Simulation summary

compound	functional	remark	result
P-6m2 GaSe(0001) on P-3m1 ZrS2(0001)	r²SCAN+rVV10	-	work of separation 0.29 J m-2; minimum atom–atom distance between film and substrate 3.67 angstrom; dipole potential step across the interface -0.10 eV
P-6m2 ZrTe(10-11) on P63/mmc MgMoN2(0001)	r²SCAN+rVV10	this method failed a lab check: work of separation	work of separation 1.34 J m-2